Computed values

Formula & Space group & Functional & Result \\
\hline
Al$_2$AuCu$_3$ & C2/m, No. 12 & r2SCAN & Bader partial charge averaged over Cu sites -0.39 e; Bader partial charge averaged over Au sites -1.92 e; Bader partial charge averaged over Al sites 1.55 e \\
Cr$_2$Cs$_6$O$_7$ & P2$_1$/c, No. 14 & r2SCAN+U & energy above the convex hull 0.0 meV per atom; ρ 4.79 g cm⁻³ \\
Ca$_2$Ga$_6$In & P$\bar{3}$m1, No. 164 & r2SCAN & R at λ = 450 nm 64 %; R at λ = 550 nm 69 %; R at λ = 633 nm 71 %; R at λ = 650 nm 71 % \\
V23C6 & Fm-3m & r2SCAN & net spin moment 0.00 μ_B/atom \\
NiSiTa$_4$ & I422, No. 97 & r2SCAN & Bader partial charge averaged over Ta sites 0.69 e; Bader partial charge averaged over Ni sites -1.39 e; Bader partial charge averaged over Si sites -1.35 e \\
CuGe$_2$LaNi & P4/nmm, No. 129 & r2SCAN & Bader partial charge averaged over La sites 1.54 e; Bader partial charge averaged over Ni sites -0.48 e; Bader partial charge averaged over Cu sites -0.19 e; Bader partial charge averaged over Ge sites -0.43 e \\
ThCr2Si2-type Ir$_2$Si$_2$Y & - & r2SCAN & Bader partial charge averaged over Y sites 1.79 e; Bader partial charge averaged over Ir sites -1.65 e; Bader partial charge averaged over Si sites 0.75 e \\
AlMo$_4$Se$_8$ & F$\bar{4}$3m, No. 216 & r2SCAN & electron DOS mass m$_{de}$ 6.6 m0; N$_C$ (300 K) 4.3e+20 cm⁻³; splitting between the lowest CB and the next like-spin CB 0.90 eV; exchange splitting between the conduction band minima of the two spin channels 0.80 eV; hole mass 4.2 m0; hole density-of-states effective mass 4.0 m0 \\
As$_4$Pd$_3$SnSr$_2$ & P$\bar{4}$m2, No. 115 & r2SCAN & CIE L* 70; CIE 1976 a* coordinate 5; CIELAB yellow-blue coordinate b* 2; chroma (C*$_{ab}$) 5 \\
TiV2Cu & P4mm & r2SCAN & ratio of absorption cross-section to particle volume for a small sphere suspended in water at wavelengths of 400 to 700 nm 12 μm²/μm³; ratio of absorption cross-section to particle volume for a small sphere suspended in water at wavelengths of 700 to 1350 nm 4.1 μm²/μm³ \\
Na$_2$Mg(SO$_3$)$_2$·2H$_2$O & P$\bar{1}$, No. 2 & r2SCAN+rVV10 & Bader partial charge averaged over Na sites 0.89 e; Bader partial charge averaged over Mg sites 1.78 e; Bader partial charge averaged over H sites 0.64 e; Bader partial charge averaged over S sites 2.60 e; Bader partial charge averaged over O sites -1.42 e \\
ordered Hf$_{0.5}$Ti$_{0.5}$CuSn$_2$ & P4mm, No. 99 & r2SCAN & plasma frequency 3.99 eV; Fermi velocity v$_F$ (rms) 4.53 ×10⁵ m/s; λ × ρ$_0$ 15.1 ×10⁻¹⁶ Ω m²; ω$_p$,min 3.30 eV; ħω_p (max) 4.29 eV; electrical resistivity times electron mean free path (ρ·λ) for transport along the best axis 13.5 ×10⁻¹⁶ Ω m² \\
InLaSn$_6$ & P4/mmm, No. 123 & r2SCAN & V/N 27.4 A^3/atom \\
GaIrLaN & P4/nmm, No. 129 & r2SCAN & per-atom electron population of the occupied Ga(4s) states 1.0; occupied Ga 4s band center relative to the Fermi level -7.33 eV; per-atom electron population of the occupied Ga(4p) states 1.9; occupied Ga 4p band center relative to the Fermi level -3.54 eV; per-atom electron population of the occupied N(2p) states 4.0; occupied N 2p band center relative to the Fermi level -3.13 eV \\
K$_2$O$_3$Pt & P6$_3$/mcm, No. 193 & r2SCAN & V/N 14.7 A^3/atom \\
Ga$_3$ThZn$_4$ & P4/mmm, No. 123 & r2SCAN & principal EFG component V$_{zz}$ at the Th site 13.8 ×10²¹ V/m²; asymmetry parameter of the electric field gradient at Th 0.00; magnitude of the Th quadrupole coupling constant 1037 MHz; highest zero-field quadrupole resonance frequency of the Th nuclei 311 MHz; principal EFG component V$_{zz}$ at the Zn site -2.58 ×10²¹ V/m²; asymmetry parameter of the electric field gradient at Zn 0.54 \\